DFT results

ordered Ge0.75Si0.25O2 (space group C2/m, monoclinic) was studied in GLLB-SC, where its calculated VBM–CBM gap equals 4.46 eV.
A 2D form of thallium gallium disulfide (+2% biaxial strain in its plane) was studied in PBEsol, where its calculated VBM–CBM gap equals 1.11 eV.
antifluorite sodium oxide (+2.4% uniaxial strain along [111]) was studied in r²SCAN, where its calculated VBM–CBM gap equals 2.56 eV.
Within SCAN, Ga2BAs3 (space group P3m1, trigonal) (remark: doubtful: the gap is so narrow that the bands may be crossed or inverted) is found to have a calculated VBM–CBM gap of 0.14 eV.